DFT results

[r2SCAN+rVV10] Hf2Si [I4/mcm], (111) surface: electron work function = 3.90 eV
[anisotropic Eliashberg theory in r2SCAN] L12 scandium trialuminide: T_c (anisotropic Eliashberg, r2SCAN, any SOC correction included) = 0.0 K
[HSE06+D3] SrZrSe₃ (strontium zirconium selenide) [Pnma]: calculated direct gap E_g^dir = 0.61 eV, crystallographic density D_x = 5.65 g cm⁻³, E_hull (compound itself excluded from the hull) = -14 meV atom⁻¹
[r2SCAN+rVV10] ZnCd₂MgTe₄(110) slab [I4̄]: surface energy γ = 0.41 J/m^2
[Boltzmann equation in the hybrid HSE06] Bi₄CaO₉ [P2/c]: off-diagonal fraction κ_OD/κ_L at 300 K from phonon Boltzmann transport at the HSE06 level = 32.31 %, lattice thermal conductivity anisotropy κ_max/κ_min at 300 K (HSE06) = 1.4, HSE06 lattice thermal conductivity along the least conductive direction at 300 K = 1.28 W m-1 K-1, mode-averaged phonon linewidth normalized by frequency at 300 K with the HSE06 hybrid functional = 4.4 %, HSE06-BTE ⟨κ_l⟩ at 300 K = 1.45 W m-1 K-1
[r2SCAN meta-GGA] AgSbTe [Pnma]: crystallographic density D_x = 5.93 g cm⁻³, E_hull (compound itself excluded from the hull) = 26 meV atom⁻¹, E_coh per atom = 2.62 eV per atom
[HSE06 hybrid DFT] Cu₃TaTe₄ (copper tantalum telluride) [P4̄3m]: calculated direct gap E_g^dir = 2.25 eV, calculated band gap including spin-orbit coupling = 1.60 eV
[r2SCAN meta-GGA] Al₅Co₆Fe(010) slab [Cmmm]: surface energy γ = 2.12 J/m^2
[revTPSS] PtAg7 [Fm-3m]: crystallographic density D_x = 12.09 g cm⁻³, electronic density of states at the Fermi level N(E_F) = 0.21 per eV per atom
[r2SCAN+U] W₇FeLi₁₁O₂₈ [Cm]: formation enthalpy = -2.29 eV per atom
[r2SCAN+rVV10] SnHf₂ [P6₃/mmc]: spectral bandwidth of optical hyperbolicity = 0.00 eV, CIELAB chroma = 4, lightness L* = 77, color coordinate a* = 1, b* color value (+ yellow, − blue) = 4, plasma energy (minimum over polarisation directions) = 2.10 eV
[r2SCAN meta-GGA] BaCdO2 [Pnma], (101) surface: surface energy γ = 0.78 J/m^2
[r2SCAN meta-GGA] Fe7C3 [P63mc]: max. atomic moment = 2.41 Bohr magnetons, magnetisation μ_0M = 1.90 T, unsigned degree of spin polarisation at E_F = 51 %, lowest energy among non-FM spin configurations, referenced to FM = 63 meV per magnetic atom
[r2SCAN+U] LaFe3(BO3)4 [R32]: phonon mean free path at 50% cumulative lattice thermal conductivity at 600 K (BTE, r2SCAN+U) = 4.0 nm, four-phonon contribution to the total scattering rate of heat-carrying phonons at 600 K (BTE, r2SCAN+U) = 28.3 %
[r2SCAN meta-GGA] InPd₄Ge(111) slab [Pnma]: electron work function = 4.53 eV
[Meep, on r2SCAN] orthorhombic lanthanum titanium trioxide: extinction ratio of the wire grid at 248 nm = 11.5 dB, WGP transmittance at 248 nm = 66 %